| formula | system | functional | remark | result |
|---|---|---|---|---|
| cluster of 2 aluminum atoms on a silanized, (101)-oriented α-cristobalite SiO2 substrate with 2.4 trimethylsilyloxy and 2.4 OH groups per square nanometre | lowest form found, unreacted with the surface | rev-vdW-DF2 | the same calculation in r2SCAN+rVV10 missed its lab check; may include a change of the surface itself; an atom lies within the surface; includes the cost of raising sunken adatoms to the surface | energy gain per atom on clustering of isolated adatoms (positive if clustering is favourable) 0.29 eV; ΔE for detaching one adatom to infinite separation on the surface 0.57 eV |
| a 4-atom Ta cluster on bare rutile TiO2(110) | lowest form found, unreacted with the surface | r²SCAN+rVV10 | this method missed its lab check; rests on an intact structure that is metastable against reacting with the surface; depends on the slab's thickness | energy gain per atom on clustering of isolated adatoms (positive if clustering is favourable) 1.23 eV; ΔE for detaching one adatom to infinite separation on the surface 2.69 eV; per-atom energy with the bulk metal as zero 1.57 eV; per-atom atomization energy of the supported cluster, to free atoms and the bare surface 6.73 eV; splitting energy into 2-atom + 2-atom adsorbed clusters 1.41 eV |
| a 3-atom Zn cluster on monolayer h-BN | lowest form found, unreacted with the surface | rev-vdW-DF2 | the same calculation in r2SCAN+rVV10 missed its lab check | energy gain per atom on clustering of isolated adatoms (positive if clustering is favourable) 0.06 eV; ΔE for detaching one adatom to infinite separation on the surface 0.15 eV; per-atom energy with the bulk metal as zero 0.92 eV; per-atom atomization energy of the supported cluster, to free atoms and the bare surface 0.18 eV |
| Al_3 on clean RuO2(110) | lowest form found, unreacted with the surface | RPBE | the same calculation in r2SCAN+rVV10 missed its lab check; rests on an intact structure that is metastable against reacting with the surface; the slab's magnetism may be an artefact | energy gain per atom on clustering of isolated adatoms (positive if clustering is favourable) 0.00 eV; ΔE for detaching one adatom to infinite separation on the surface -0.74 eV; per-atom energy with the bulk metal as zero -0.76 eV; per-atom atomization energy of the supported cluster, to free atoms and the bare surface 3.91 eV |
| a 2-atom Mn cluster on monolayer MoTe2 | lowest form found, unreacted with the surface | r²SCAN+rVV10 | this method missed its lab check; an atom lies within the surface; includes the cost of raising sunken adatoms to the surface; rests on an intact structure that is metastable against reacting with the surface; its magnetic state differs between methods; the flat form isn't level | energy gain per atom on clustering of isolated adatoms (positive if clustering is favourable) -0.73 eV; ΔE for detaching one adatom to infinite separation on the surface -1.46 eV |
| a 4-atom Mn cluster on bare β-Si3N4(0001) | lowest form found, unreacted with the surface | HSE06+D3(BJ)//r²SCAN+rVV10 | the same calculation in r2SCAN+rVV10 missed its lab check; its magnetic state differs between methods; the surface is metastable, as it has a lower form; the flat form isn't level | energy gain per atom on clustering of isolated adatoms (positive if clustering is favourable) -0.51 eV; per-atom atomization energy of the supported cluster, to free atoms and the bare surface 3.64 eV; splitting energy into 2-atom + 2-atom adsorbed clusters 0.44 eV |
| a 4-atom Sb cluster on Cu(100) | lowest form found, unreacted with the surface | r²SCAN+rVV10 | this method missed its lab check | energy gain per atom on clustering of isolated adatoms (positive if clustering is favourable) 0.03 eV; ΔE for detaching one adatom to infinite separation on the surface 0.07 eV; per-atom atomization energy of the supported cluster, to free atoms and the bare surface 3.85 eV; splitting energy into 2-atom + 2-atom adsorbed clusters -0.13 eV |
| cluster of 6 Bi atoms on Si(111) with each top Si atom bonded to one CH3 | lowest form found, unreacted with the surface | r²SCAN+rVV10 | this method missed its lab check | energy gain per atom on clustering of isolated adatoms (positive if clustering is favourable) 1.88 eV; ΔE for detaching one adatom to infinite separation on the surface 2.33 eV; per-atom atomization energy of the supported cluster, to free atoms and the bare surface 2.04 eV; splitting energy into 4-atom + 2-atom adsorbed clusters 1.42 eV; splitting energy into 3-atom + 3-atom adsorbed clusters 2.61 eV |
| Pt_4 on clean NiAl(110) | lowest form found, unreacted with the surface | RPBE | the same calculation in r2SCAN+rVV10 missed its lab check; a larger cell may hold a lower, longer shape | energy gain per atom on clustering of isolated adatoms (positive if clustering is favourable) 0.13 eV; ΔE for detaching one adatom to infinite separation on the surface 0.22 eV; per-atom energy with the bulk metal as zero -0.03 eV; per-atom atomization energy of the supported cluster, to free atoms and the bare surface 4.86 eV; splitting energy into 2-atom + 2-atom adsorbed clusters 0.20 eV |
| Nb_6 on clean MgO(100) | lowest form found, unreacted with the surface | HSE06+D3(BJ)//r²SCAN+rVV10 | the same calculation in r2SCAN+rVV10 missed its lab check | energy gain per atom on clustering of isolated adatoms (positive if clustering is favourable) 2.64 eV; per-atom atomization energy of the supported cluster, to free atoms and the bare surface 4.45 eV; splitting energy into 4-atom + 2-atom adsorbed clusters 3.27 eV |
| Bi_6 cluster on hydroxylated α-Al2O3(0001) with 15.3 bridging OH groups per nm² | lowest form found, unreacted with the surface | GGA-PBEsol | the same calculation in r2SCAN+rVV10 missed its lab check | energy gain per atom on clustering of isolated adatoms (positive if clustering is favourable) 2.00 eV; ΔE for detaching one adatom to infinite separation on the surface 2.54 eV; per-atom atomization energy of the supported cluster, to free atoms and the bare surface 2.45 eV; splitting energy into 4-atom + 2-atom adsorbed clusters 1.23 eV; splitting energy into 3-atom + 3-atom adsorbed clusters 2.22 eV |
| a 6-atom Re cluster on bare monoclinic HfO2(-111) | lowest form found, unreacted with the surface | rev-vdW-DF2 | the same calculation in r2SCAN+rVV10 missed its lab check; rests on an intact structure that is metastable against reacting with the surface | energy gain per atom on clustering of isolated adatoms (positive if clustering is favourable) 3.24 eV; ΔE for detaching one adatom to infinite separation on the surface 3.66 eV; splitting energy into 4-atom + 2-atom adsorbed clusters 4.93 eV; splitting energy into 3-atom + 3-atom adsorbed clusters 5.00 eV |
| a 2-atom Ta cluster on Mo(110), with half a layer of O in threefold hollows (2×1) | lowest form found, including any reaction with the surface | RPBE | the same calculation in r2SCAN+rVV10 missed its lab check; it reacts with the surface, and a lower structure may well be missing | energy gain per atom on clustering of isolated adatoms (positive if clustering is favourable) 1.21 eV; per-atom energy with the bulk metal as zero 0.07 eV; per-atom atomization energy of the supported cluster, to free atoms and the bare surface 7.40 eV |
| Pd cluster with 3 atoms on Ag(111) | lowest form found, unreacted with the surface | r²SCAN+rVV10 | this method missed its lab check | energy gain per atom on clustering of isolated adatoms (positive if clustering is favourable) 0.39 eV; ΔE for detaching one adatom to infinite separation on the surface 0.73 eV; per-atom atomization energy of the supported cluster, to free atoms and the bare surface 3.45 eV |
| Zn cluster with 5 atoms on Rh(111) | lowest form found, unreacted with the surface | r²SCAN+rVV10 | this method missed its lab check; a larger cell may hold a lower, longer shape; the slab's magnetism may be an artefact | energy gain per atom on clustering of isolated adatoms (positive if clustering is favourable) 0.16 eV; ΔE for detaching one adatom to infinite separation on the surface 0.33 eV; per-atom energy with the bulk metal as zero -0.58 eV; per-atom atomization energy of the supported cluster, to free atoms and the bare surface 2.26 eV; splitting energy into 3-atom + 2-atom adsorbed clusters 0.39 eV |
| a 2-atom Co cluster on bare Si0.5Ge0.5(100), with buckled dimers (p(2×2)) | lowest form found, including any reaction with the surface | GGA-PBEsol | the same calculation in r2SCAN+rVV10 missed its lab check; an atom lies within the surface; it reacts with the surface, and a lower structure may well be missing | energy gain per atom on clustering of isolated adatoms (positive if clustering is favourable) 0.52 eV; per-atom energy with the bulk metal as zero -0.14 eV; per-atom atomization energy of the supported cluster, to free atoms and the bare surface 5.96 eV |